DFT results

* magnesium copper fluoride (MgCuF₆) (space group #12): PBEsol enthalpy of formation -1.82 eV atom⁻¹
* Rb-Mn-Bi compound RbMnBi (space group #129): rev-vdW-DF2+SOC magnetic moment per atom 0.00 μB per atom
* Mo4AlGeC2 (space group P-6m2): HSE06 electronic DOS in a window of about ±0.2 eV centered on the Fermi energy 0.441 states/eV per atom
* ZrNbW4Cr2N4 (space group I4mm), -2.4% uniaxial strain along [001]: r²SCAN electronic DOS in a window of about ±0.4 eV centered on the Fermi energy 0.340 states/eV per atom, strain energy E_s 10.87 meV/atom, uniaxial tensile stress (negative in compression) -12.54 GPa